Computed values

Crystal  Space group  Theory  Crystal density [g/cm³]  Cohesive energy Ec [eV/atom]
CuGa2SbTe2  I-4m2, #119  DFT (r2SCAN)  5.76  3.07